Calculated properties

Q: What does r2SCAN give for Cs₄F₁₀Sr₃ [I4/mmm]?
A: The electron DOS effective mass is 0.54 m_e, the effective conduction band density of states (300 K) is 1e+19 per cm³, the energy of the next conduction band above the lowest one is 0.42 eV, the m_dh* is 36 m_e, the hole effective density of states (Nv) at 300 K is 5.3e+21 per cm³ and the E(VB) − E(VB−1) is 0.01 eV.